Simulation summary

crystal & symmetry & case & functional & remark & result \\
\hline
Mn$_{3}$Fe$_{3}$BP$_{2}$ & No. 189 & (20-21) face & r2SCAN meta-GGA & - & specific surface energy 1.98 J/m2 \\
K8Ba8Nb8TeS31 & Pm & - & HSEsol & - & net magnetic moment μ 0.00 μB per atom \\
Rh$_{2}$Cu$_{2}$Zn$_{2}$Ge & No. 139 & (110) face & r2SCAN meta-GGA & on (110), with the saddle 0.46 eV below the gas & activation barrier E$_{a}$ for dissociative adsorption of H$_{2}$(g) calculated with the r2SCAN functional 0 eV \\
La$_{2}$ZnPdO$_{6}$ & No. 14 & - & HSE06 hybrid DFT & - & volume 12.4 Å³ per atom \\
Ba$_{6}$Ga$_{10}$Al$_{2}$O$_{23}$(O$_{2}$) & No. 1 & - & r2SCAN meta-GGA & - & shear elastic modulus 34 GPa; elastic modulus 88 GPa \\
NaSbO2 & Ccc2 & - & r2SCAN meta-GGA & - & net magnetic moment μ 0.00 μB per atom \\
Ru$_{2}$Ir$_{2}$Si$_{3}$As & No. 14 & (100) face & r2SCAN meta-GGA & on (100), O next to Ru, H to As & activation barrier E$_{a}$ for dissociative adsorption of H$_{2}$O(g) calculated with the r2SCAN functional 0.64 eV; kinetic barrier to dissociation of surface-bound H$_{2}$O with the r2SCAN meta-GGA 1.16 eV; transition-state (TS) energy for H$_{2}$O splitting at the r2SCAN level 0.64 eV; r2SCAN dissociative adsorption energy of H$_{2}$O (adjacent fragments) 0.47 eV \\
MgCd2O3 & P-3m1 & - & r2SCAN meta-GGA & - & crystal density 6.97 g/cm^3; decomposition energy ΔE$_{d}$ (compound minus competing phases) 52 meV/atom; cohesive energy per atom 3.84 eV/atom \\